Sn2GaMg6 (Immm) by DFT (r2SCAN) → reflectance (450 nm) 70 %, reflectance (550 nm) 52 %, reflectance (633 nm) 43 %, reflectance (650 nm) 41 %
Sr3Mg2Ag4 (C2/m) by DFT (r2SCAN) → reflectance (450 nm) 72 %, reflectance (550 nm) 75 %, reflectance (633 nm) 74 %, reflectance (650 nm) 74 %
Ga2Rh3Fe (P-3m1) by DFT (r2SCAN) → reflectance (450 nm) 54 %, reflectance (550 nm) 52 %, reflectance (633 nm) 49 %, reflectance (650 nm) 48 %
BaAu2Sn4 (P42/mnm) by DFT (r2SCAN) → reflectance (450 nm) 68 %, reflectance (550 nm) 70 %, reflectance (633 nm) 69 %, reflectance (650 nm) 69 %
AgSb5 (Cmmm) by r2SCAN+rVV10 → reflectance (450 nm) 84 %, reflectance (550 nm) 82 %, reflectance (633 nm) 81 %, reflectance (650 nm) 81 %
Sn2In3Rh6B2 (P-62m) by DFT (r2SCAN) → reflectance (450 nm) 46 %, reflectance (550 nm) 49 %, reflectance (633 nm) 51 %, reflectance (650 nm) 52 %
Ti3InSe6 (P-3m1) by r2SCAN+rVV10 → reflectance (450 nm) 32 %, reflectance (550 nm) 36 %, reflectance (633 nm) 44 %, reflectance (650 nm) 43 %
Sc2HfAs3 (I4/mmm) by DFT (r2SCAN) → reflectance (450 nm) 40 %, reflectance (550 nm) 38 %, reflectance (633 nm) 37 %, reflectance (650 nm) 36 %
Al3Ni2Zr (P6/mmm) by DFT (r2SCAN) → reflectance (450 nm) 45 %, reflectance (550 nm) 49 %, reflectance (633 nm) 52 %, reflectance (650 nm) 52 %
quadruple perovskite V4Cu3NaO12 by DFT (r2SCAN) → reflectance (450 nm) 28 %, reflectance (550 nm) 31 %, reflectance (633 nm) 32 %, reflectance (650 nm) 33 %
Y2InSi (P21/m) by DFT (r2SCAN) → reflectance (450 nm) 43 %, reflectance (550 nm) 42 %, reflectance (633 nm) 41 %, reflectance (650 nm) 41 %
In2Pt9Ti (P4/mmm) by DFT (r2SCAN) → reflectance (450 nm) 62 %, reflectance (550 nm) 67 %, reflectance (633 nm) 63 %, reflectance (650 nm) 63 %